[PBEsol] TaNb2N3 (P-6m2), (11-20) surface, 8.8 Å film: electron work function = 4.3 eV